Simulation summary

Task: estimate the LDA result for As_Si (site 6 of 8) in Ge₃Si₄ (space group No. 44) (1 out of 16).
Answer: substitution energy 0.50 eV

Task: estimate the PBE result for the (111) surface plane of copper (Cu) (space group No. 225) (6.2 Å thick film) (remark: doubtful).
Answer: density of states within about 0.2 eV of the Fermi level 0.350 states/eV per atom

Q: What does PBE+D3(BJ) give for MnBiSbTe4 (space group R3m)?
A: The volume is 29.8 Å³ per atom.

Q: What does PBEsol give for disodium selenate (Na₂SeO₄) (space group No. 70)?
A: The theoretical widest gap near the Fermi level is 3.290 eV and the theoretical gap between filled and empty levels is 3.290 eV.